| crystal | space group | system | method | remark | result |
|---|---|---|---|---|---|
| AgGeSeS2 | C2/m | -1.5% biaxial strain in the (001) plane | rVV10 | - | calculated electronic band gap 0.00 eV |
| SnBi4Se7 | P-3m1 | - | vdW-DF-cx | - | lowest zone-centre optic mode frequency (negative when imaginary) 25.98 cm⁻¹ |
| CuInSTe | #24 | - | GW (G0W0 from HSE06) | - | calculated electronic band gap 0.78 eV |
| GeO₄W | #109 | - | GGA-PBEsol | doubtful | mean nearest-neighbour (NN) distance of germanium for a coordination number of 6 1.990 Å |
| Na₂S₃Si | #36 | lattice fixed to that of Ag₂SiS₃ | r2SCAN+D3(BJ)-ATM | without LO-TO splitting | ω_max(Γ) 652 cm⁻¹ |
| InSrZn | #12 | - | r2SCAN meta-GGA | - | cell volume per atom 26.5 Å^3/atom |
| NSnTi₂ | #160 | - | GGA-PBEsol | - | lowest zone-centre optic mode frequency (negative when imaginary) 102.6 cm⁻¹; basal-plane resistivity due to electron-phonon scattering at room temperature 15.95 μΩ-cm; c-axis electron-phonon resistivity at room temperature 62.45 μΩ-cm; λep 0.396; electron mean free path (EMFP) at room temperature 6.285 nm |
| AuClCsF₂ | #12 | - | r2SCAN meta-GGA | - | εs 4.8 |